Simulation summary

formula & symmetry & system & theory & remark & result \\
\hline
rock-salt MgO & - & Au atom occupying a Mg lattice site, net spin 1 μB at charge +2 and 2 μB at charge +1 & DFT-HSE06 & the spin is unsure; such values missed their lab check & emission FWHM at 0 K for electron capture in charge state +2 0.83 eV \\
Ta(CH3O)5···N2H4 precursor complex on the gas-phase protolysis pathway to Ta(NH2NH)(CH3O)4 + CH3OH & - & singlet & PW6B95-D3(BJ)//ωB97X-D3(BJ) & not checked against measurements & relative enthalpy at 298 K (vs. separated reactants) -73.1 kJ/mol \\
α-cristobalite SiO2(101) with 4.9 F per nm², then modified (added HF: 4.9 per nm²) & - & recoil ejection of HF from the surface, kick along the outward normal to the group HF as a whole, which has no covalent bonds to the surface and whose F lies 1.21 Å below the highest atom, 1.63 nm² cell at 0 K, one trajectory after a recoil of 1.106 eV & r2SCAN molecular dynamics & may be off, as the trajectory didn't conserve energy well & potential energy change at 16.3 fs 0.04 eV; potential energy change at 32.8 fs 0.14 eV; potential energy change at 49.3 fs 0.29 eV; potential energy change at 68.8 fs 0.47 eV; potential energy change at 92.8 fs 0.63 eV; potential energy change at 119.8 fs 0.74 eV \\
cuprite Cu2O & - & Mg atom occupying a Cu lattice site, net spin 0 μB at charge +1 and 1 μB at charge 0 & DFT-HSE06 & it has rearranged away from the named sites; such values missed their lab check & emission FWHM at 0 K for electron capture in charge state +1 0.13 eV; FWHM at 0 K of the luminescence from hole capture by a centre of charge 0 0.16 eV \\
3C polytype of SiC (F-43m) with magnesium substituting for 3.12% of the silicon at a dopant density of 1.5×10²¹ cm⁻³ & - & periodic array of neutral dopants, at the undoped r2SCAN lattice, no spin-orbit coupling & HSE06 on r2SCAN geometries & not checked against measurements; a negative gap means that bands overlap & calculated eigenvalue gap between occupied and empty bands of the doped system on the k-mesh used -0.150 eV \\
hexagonal SiC & P63mc & mode I cleavage on (0001), 6H polytype, cut between atomic planes 1.89 Å apart, with Si outermost on one side and C on the other & PBEsol on rescaled r2SCAN geometries & not checked against measurements & rigid-block cohesive strength estimated at the separation of maximum traction in r2SCAN 55.7 GPa \\
zinc-blende InP & - & C-P pair (C_P–P_In), charge 0, spin 1/2, about Cs symmetry, nucleus: P with 4 In at 2.56 to 2.57 Å, 4.33 Å from the atom with the most spin & DFT-HSE06 & - & Voronoi spin population of the atom 0.029 electrons; PAW-sphere s spin population of the atom 0.004 electrons; local p-channel spin population (PAW-sphere projection) 0.012 electrons \\
reaction Si2H6* → 2 SiH3* on Ni/Si-terminated NiSi(111) precovered with 1.9 (EtCp) per nm² & - & 1.54 nm² cell & RPBE//rev-vdW-DF2 & the barrier may be far too high, as the top wasn't joined to the reactant; no saddle, as the path falls straight to the products & energy at the proposed path's maximum minus that of the non-interacting adsorbed products 2.35 eV \\
adsorbed CH3 on dmap-precovered (2.4 nm⁻²) Al/Ni-terminated NiAl(110) & - & 1.64 nm² cell, dmap: 1-dimethylamino-2-propoxide & RPBE//rev-vdW-DF2 & the same calculation in rev-vdW-DF2 missed its lab check on clean surfaces; the layer rearranges into a lower form than its reference; the clean surface's cell may differ in width & ΔE_ads relative to the clean surface (positive = weaker adsorption) 0.38 eV \\
adsorbed CH3CHNCH3 → adsorbed CH3CNCH3 + adsorbed H on θ-CuAl2(101) with Al/Cu termination & - & - & harmonic transition-state theory on RPBE//rev-vdW-DF2 & - & log10 k_fwd (s⁻¹) at 200 °C 7.0; log10 k_fwd (s⁻¹) at 300 °C 8.2; log10 k_fwd (s⁻¹) at 400 °C 9.0; lg(k_rev/s⁻¹) at 300 °C, site-normalised, unit coverages 6.8; base-10 logarithm of the reactive sticking coefficient at 300 °C -8.3 \\
indium zinc oxide (amorphous, 1 In per 1 Zn) & - & O atom (neighbours Zn at 1.97 Å (which has 4 O), In at 2.22 Å (4 O), In at 2.26 Å (5 O), In at 2.30 Å (5 O); 4.16 Å from the defect) at an O vacancy holding one H (charge 0; as H on metal; the missing O was bonded to 3 In; nearest metals In at 2.0 Å, In at 2.3 Å, Zn at 2.8 Å, In at 2.8 Å and Zn at 3.2 Å) & DFT-r2SCAN & not checked against measurements; a learned potential made the glass; it may ionize in a larger cell; this form is never the stable one in HSE06 & ¹⁷O isotropic hyperfine coupling constant -100 MHz; principal ¹⁷O hyperfine coupling constant of smallest magnitude -88.0 MHz; intermediate-magnitude ¹⁷O A-tensor principal component -89.0 MHz; principal ¹⁷O HFCC (largest in magnitude) -124 MHz \\
a-SiBCN (8 at.% H, Si28B24N54C8H10 supercell) & - & reaction Si-N + HBr → Si-Br + H-N of one molecule with one Si-N bond, at one 1.67 Å bond picked as typical, with the attacked Si bonded to 3 N and 1 C, and the leaving N to 3 Si at angles of 124° and 140° to the bond & r2SCAN+rVV10 & the glass is a bond-switching model; other bonds change too; this glass's gap and easiest reactions may be those of defects & ΔZPE of the pre-reaction complex (vs. free molecule + bare glass) 0.09 eV \\
cubic ordered Mg0.75Cd0.25Te & P-43m & Ti atom occupying a Cd lattice site, an ordered alloy & r2SCAN+rVV10 with HSE06 band edges & such peaks were too low in GaN; this method missed its lab check on levels & peak emission energy Eem for electron capture at charge +1 (if radiative) 1.18 eV \\
gaseous GaMe(NH3) & - & name: ammine(methyl)gallium & binary-encounter-Bethe (BEB) theory on Hartree-Fock orbitals with an ωB97M-V threshold & this method missed its lab check & peak electron-impact total ionization cross section (TICS) 10.1 Å² \\
Si4O5N2 in the amorphous state & - & reaction Si-O + HBr → Si-Br + H-O of one molecule with one Si-O bond, at one 1.61 Å bond picked as typical, with the attacked Si bonded to 3 O and 1 N, and the leaving O to 2 Si at an angle of 149° to the bond & PBE0-D3(BJ) on r2SCAN+rVV10 geometries & a learned potential made the glass; the attacked bond doesn't fully break & calculated Eg(Γ) at the transition state 5.69 eV; calculated Γ-point electronic gap of the cell in the reaction's final state 5.97 eV \\
uncovered (111) face of aluminum & - & surface Al atom (bonded to 9 Al, and to Ti of the adsorbate; 0.1 Å below the adsorbate-free surface's top heavy atom; one of 2 alike) beside the adsorbed product of the step TiCl4 → TiCl3* + Cl*, coverage 0.91 per nm² & RPBE ΔSCF on r2SCAN+rVV10 geometries & its lab check passed, but had no case like this; the product may have lower forms & EB(Al 2p3/2) (EF = 0, calibrated to one experimental line) 72.41 eV; aluminum 2p3/2 core-electron binding energy shift (ΔCEBE) from the same level in the substrate -0.23 eV \\
Mo(100) without adsorbates & - & recoil ejection of Mo from the surface, kick along the outward normal to the Mo atom, which has 9 Mo-Mo bonds to the surface and is outermost, 0.79 nm² cell at 0 K, one trajectory after a recoil of 6.766 eV & r2SCAN molecular dynamics & - & restoring force on the molybdenum atom at t = 167.36 fs 0.58 eV/Å; restoring force on the molybdenum atom at t = 209.36 fs 0.36 eV/Å; restoring force on the molybdenum atom at t = 269.36 fs 0.18 eV/Å \\
one fluorine atom on suspended monolayer 1H-MoS2 with a single top-side sulfur vacancy & - & where it lands from above & HSE06-D3(BJ) on r2SCAN+rVV10 geometries & - & M_tot (spin) 1 μ_B; calculated band gap at Γ for a periodic sheet of 80 atoms 1.41 eV \\
InGaZnO4 in the amorphous state & - & O atom (bonded to 2 In and 2 Zn; 3.04 Å from the defect) at an O vacancy holding one H (charge -1; as H on metal; the missing O was bonded to 2 In and 2 Zn; nearest metals Zn at 1.8 Å, Zn at 2.0 Å, In at 2.1 Å, In at 2.6 Å and Zn at 3.8 Å) & DFT-r2SCAN & such values missed their lab check; a learned potential made the glass; it may ionize in a larger cell; metals trap two of the electrons, and in HSE06 such forms are almost never as stable as charge +1 & ¹⁷O quadrupolar coupling constant C_Q -3.22 MHz; electric field gradient asymmetry parameter 0.18 \\
cubic diamond (C) & - & Al-Al pair (Al_C–Al_C), charge +1, spin 1/2, about Cs symmetry, nucleus: C with 4 C at 1.53 to 1.56 Å, 2.4 Å from the atom with the most spin & PBEsol on HSE06 geometries & - & carbon-13 contact hyperfine coupling 11.3 MHz; ¹³C anisotropic hyperfine parameter b (A∥ = a + 2b) 3.87 MHz; Voronoi spin population of the atom 0.027 electrons \\
(100) HfF4 & - & ligand transfer F* + BF2Cl → Cl* + BF3, which hands Cl to a top Hf atom (originally bonded to 6 F), 1.52 nm² cell & transition-state theory on rev-vdW-DF2//r2SCAN+rVV10 & r2SCAN+rVV10 missed its lab check on barriers; the products lie above the transition state & log10 of the pseudo-first-order rate constant in s⁻¹ per free site, from the gas at 1 Torr and 150 °C 4.7; log10 of the pseudo-first-order rate constant in s⁻¹ per free site, from the gas at 1 Torr and 250 °C 4.0; log10 of the pseudo-first-order rate constant in s⁻¹ per free site, from the gas at 1 Torr and 350 °C 3.4 \\
Ti(CH3)2Cp2 adsorbed on Si/Ti-terminated C54-TiSi2(131) (axes a < b < c) & - & - & rev-vdW-DF2 & this method missed its lab check & adsorption energy ΔE_ads (exothermic negative) -1.87 eV; formation energy (reference species: Ti(s), CH4(g), H2(g)) 9.58 eV \\
rearranged OH-terminated amorphous Al2O3 after adsorption of 3.6 HF/nm² & - & removal of one surface atom as AlF3(g), 1.11 nm² cell & RPBE//r2SCAN+rVV10 & not checked against measurements; a rebuilt layer, which a real surface needn't reach; an upper bound; one patch of a glass that a learned potential made & E_rem, lowest value among the sites found, any ligands sourced from the surface 2.85 eV \\
fluorinated TiO2 anatase (001) with on-top F at 4.7 per nm² & - & etch step HBr(g) → Br (on 1 Ti) + H (on 1 O), with the surface's Ti-F formed (HBr splitting its H-Br bond, starting over Ti and O), 1.28 nm² cell & r2SCAN+rVV10 & not checked against measurements; a higher saddle may lie on the way; the saddle covers only a later part of the step & Ea from the adsorbed state 0.20 eV; ETS relative to the separated reactants -0.11 eV; overall activation barrier (maximum energy increase from any state to a subsequent one) 0.20 eV \\